Computed values

transition-state theory on rev-vdW-DF2//r²SCAN+rVV10 run on OH-terminated amorphous HfO2 (6.7 OH nm⁻²), reaction O-H* + AlMe2(OiPr) → O-AlMe2* + iPrOH (AlMe2(OiPr) = isopropoxodimethylaluminium), 1.19 nm² cell, gas at 10 Pa (remark: this method missed its lab check on sticking probabilities; includes a rearrangement of the surface; one patch of a glass that a learned potential made) finished: Arrhenius activation energy at 250 °C, relative to the adsorbed state = 0.19 eV, log10 of the rate constant from the adsorbed state in s⁻¹ at 250 °C = 11.0
r²SCAN+rVV10 on rev-vdW-DF2 geometries run on bare Mo(110), ordered monolayer of the phosphonic acid C18H39O3P (R-PO(OH)2 → RPO3H* + ½ H2, R = octadecyl), 4.77 molecules per nm², 1 per cell (remark: not checked against measurements) finished: grafting energy per molecule from the vapour onto the ungrafted surface (favourable when negative) = -4.58 eV, work function of the bare surface = 4.76 eV
ωB97X-D3(BJ) run on homogeneous gas reaction MoO2F2 + SiH2Cl2 → MoO(SiH2ClO)ClF2 (addition route) finished: S(TS) − S(separated reactants) at 298 K and 1 bar on the singlet spin surface = -176.7 J/(mol K), ZPE(TS) − ΣZPE(isolated reactants) for the singlet path = 4.2 kJ mol⁻¹
PBE0-D3(BJ) run on gas-phase reaction [WI5]2 → 2 WI5 (remark: not checked against measurements; a ground state's spin is unsure) finished: ΔH_diss(298 K) = 75.5 kJ mol⁻¹, entropy change of the reaction at 298 K and 1 bar = 227 J/(mol K)
HSE06 on r²SCAN geometries run on GaN in P63mc, substitutional Y solute on the Ga site at the (0001) growth fault (I1), charge 0 (remark: not checked against measurements) finished: segregation energy at the site closest to the fault plane (negative = bound) = -0.001 eV, ΔE_seg (most favorable site near the fault, negative = segregation favored) = 0.004 eV
DFT (r2SCAN) run on amorphous InGaZnO4 (cooled at 3 K/ps), O atom (bonded to 1 In, 1 Ga and 1 Zn; 2.60 Å from the defect) at an O vacancy holding one H (charge -1; as H on metal; the missing O was bonded to 1 In, 1 Ga and 2 Zn; nearest metals Ga at 1.2 Å, Ga at 1.7 Å, Ga at 2.8 Å, Zn at 3.0 Å and In at 3.3 Å) (remark: such values missed their lab check; a learned potential made the glass; it may ionize in a larger cell; metals trap two of the electrons, and in HSE06 such forms are almost never as stable as charge +1; the sign means little, as η is near 1) finished: ¹⁷O quadrupole coupling constant (C_Q) = 4.53 MHz, EFG tensor asymmetry = 0.99
DFT (PBEsol) run on monoclinic P21/c HfO2 doped with 6.25% Ti on the cation sites, clamped to the polar phase's (111) plane at -3% biaxial strain, in its own lowest orientation, one quasi-random Hf30Ti2O64 cell (remark: not checked against measurements; the monoclinic phase is strongly distorted) finished: mean static relative permittivity at constant strain = 22.6, static permittivity normal to the film at fixed strain, with its long axis at about 55° to the film's normal, its twofold axis at about 55° to the film's normal and the normal within its acute angle = 21.4, mean electronic dielectric constant = 5.07, minimum principal static dielectric constant (clamped, constant strain) = 15.6, intermediate principal value of the clamped static dielectric tensor = 20.8, maximum principal static dielectric constant, strain-clamped = 31.3
rev-vdW-DF2 run on pristine TiN(100), ordered monolayer of the carboxylic acid C3H6O2 (R-COOH → RCOO* + ½ H2, R = ethyl), 3.74 molecules per nm², 1 per cell (remark: this kind of calculation missed its lab check) finished: ML thickness (top atom of uncoated substrate to top atom of film, leaving out H) = 4.5 angstrom
HSE06 ΔSCF on r²SCAN+rVV10 geometries run on gaseous tricarbonyl(2,3-dimethylbutadiene)ruthenium (Ru(dmbd)(CO)3), C atom (bonded to O and Ru; one of 3 alike), isolated molecule (remark: its lab check passed, but lacked some of these elements) finished: C 1s binding energy (referenced to the vacuum level, calibrated to one measured line) = 293.43 eV, carbon 1s core-electron binding energy shift (ΔCEBE) from C bonded to 4 H in gaseous CH4 = 2.59 eV
PBE0-D3(BJ)//ωB97X-D3(BJ) run on the gas-phase dissociative ionization e⁻ + SiH3(OSiMe3) → SiH2(OSiMe3) + H⁺ + 2 e⁻ (remark: not checked against measurements) finished: thermochemical onset at 0 K = 17.36 eV
DFT (r2SCAN) run on an extra Mo atom in amorphous TaB2, relaxed from the largest voids, mean over sites (remark: this method missed its lab check; a learned potential made the glass; other atoms move most in some hops; single hops understate the barrier to diffusion) finished: minimum single-hop barrier = 2.68 eV, transition-state solution energy for the easiest hop, relative to bulk molybdenum = 3.13 eV
DFT (PBEsol) run on rock salt Al0.83Sc0.17N with Lu on 4.17% of the cation sites, stress-free, one quasi-random Al38Sc8Lu2N48 cell (remark: the same calculation in r2SCAN+rVV10 missed its lab check) finished: E − E_wz = 136.2 meV per formula unit
r²SCAN+rVV10 run on HfO2 in the polar orthorhombic (Pca2₁) phase with anion-site N (3.12%) and compensating vacancies on 1.56% of the O sites, (111) film at -2% biaxial strain, Hf32O61N2 cell finished: mean BEC of Hf = 5.16 e, mean BEC of O = -2.61 e, mean BEC of N = -3.05 e
transition-state theory on optB88-vdW//r²SCAN+rVV10 run on OH-terminated amorphous SiO2 (4.1 OH nm⁻²), (cyclopentadienyl)trimethoxohafnium adsorbed on a full inhibitor layer of bis(dimethylamino)dimethylsilane (bound by SiMe2(NMe2)2 + H* → SiC4H12N* + C2H7N; 2.1 per nm²), 1.45 nm² cell, gas at 10 Pa (remark: not checked against measurements; one patch of a glass that a learned potential made; the slab has a lower form; with estimated vibrations) finished: base-10 logarithm of the equilibrium fractional coverage of the intact adsorbate at 250 °C, without reactions = -5.3
r²SCAN+rVV10 run on amorphous Al2O3, reaction Al-O + HBr → Al-Br + H-O of one molecule with one Al-O bond, at one 1.72 Å bond picked for a low product, with the attacked Al bonded to 4 O, and the leaving O to 3 Al at angles of 127° and 148° to the bond (remark: this method missed its lab check on reaction energies; a learned potential made the glass; other bonds change too; the search is unsure in glasses with a metal; the molecule falls apart with no barrier; the attacked bond doesn't fully break) finished: reaction energy ΔE referenced to the isolated molecule and the bare glass, negative if favorable = -0.29 eV
r²SCAN+rVV10 run on (0001)-oriented β-Si3N4 with 6.0 NH2 and 6.0 NH surface species per nm², band of the wag of NH2 bonded to two Si (one mode per cell) at the reacting site after the step N-MoF5* + N2H4 → N-MoF4(NHNH2)* + HF (earlier: MoF6 binds at N-H and loses F as HF; one surface proton had also moved), 1.5 nm² cell (remark: not checked against measurements; the product may have lower forms) finished: infrared intensity I_⊥ (per cell, field perpendicular to the surface plane) = 8.0 km/mol
r²SCAN on HSE06 geometries run on antiferrodistortive SrTiO3, vacancy–hydrogen defect pair (v_{Sr}–H_{i}), charge 0, spin 1/2, about C1 symmetry, nucleus: O with 2 Ti at 2.06 to 2.09 Å and 2 Sr at 2.69 to 2.78 Å, with the most spin (remark: this charge is never the stable one; some of the distortion may be the host's own) finished: electric quadrupole interaction constant eQV_zz/h of O-17 = -10.8 MHz, net spin within the atom's Voronoi cell = 0.652 electrons
r²SCAN+rVV10 run on Zr-doped SrTiO3 perovskite (1 Zr replacing Ti per 4 f.u.), (110) film clamped to the lattice of SrRuO3, space group P1 (remark: not checked against measurements; for one orientation of the dopants) finished: strain energy E_strain relative to the zero-stress cell = 25.4 meV per formula unit, ⟨σ_∥⟩ (tension positive) = -4.2 GPa, ε_biaxial (positive in tension) = -1.09 %
RPBE run on Fe in Im-3m, 1/2⟨111⟩ edge dislocation with an C interstitial, Burgers vector 1/2⟨111⟩, line along ⟨112⟩, glide plane (110), one defect per 7.0 Å of line (remark: functionals differ widely in iron) finished: Hirshfeld-projected atomic moment of carbon at a bulk site, away from the dislocation = 0.09 Bohr magnetons
CCSD(T)//ωB97X-D3(BJ) run on gas-phase dissociative ionization e⁻ + RhMe(CO) → RhMe⁺ + CO + 2 e⁻ (remark: not checked against measurements; some of this molecule's thresholds have a large triples correction; spin-contaminated) finished: thermochemical onset at 0 K = 10.03 eV
DFT (r2SCAN) run on GaAs, ruthenium at an interstitial site, charge +2 (remark: such values missed their lab check, which had only other elements; one k-point can split like atoms by about 0.3 eV) finished: initial-state contribution to the Ga 2p XPS binding-energy shift from the pristine crystal, averaged over 4 atoms 2.6 Å from the defect centre = 0.62 eV, initial-state contribution to the Ga 2p XPS binding-energy shift from the pristine crystal, averaged over 5 atoms 4.7 Å from the defect centre = 0.48 eV
DFT (PBEsol) run on TiSi2 in Cmcm, randomly placed Si vacancies, 6.1 per 100 lattice sites, or 9% of the Si sites finished: density ρ = 3.99 g/cc, volume change relative to the perfect crystal with the same number of lattice sites (uncertainty at least 0.5 percentage points) = -1.5 %
optB88-vdW//r²SCAN+rVV10 run on AlN(0001) with every outermost Al atom capped, 75% by NH2 and 25% by NH3, reaction N-H* + MoO2Br2 → N-MoO2Br* + HBr, 1.00 nm² cell (remark: not checked against measurements; the polar slab has an unscreened field) finished: net reaction energy with reactants and products at infinite separation = 0.25 eV
DFT (r2SCAN) run on Al3Sc in Pm-3m, substitutional Ir (Ir_Sc) in the off-centre configuration (remark: not checked against measurements) finished: relative formation energy of Ir (most stable site = 0) under extreme Al-rich conditions, at which a native defect forms at no energy cost = 0.16 eV, relative formation energy of Ir (most stable site = 0) under extreme Sc-rich conditions, at which a native defect forms at no energy cost = 3.62 eV, E_f − E_f,min for Ir sites at mid-range chemical potentials = 1.89 eV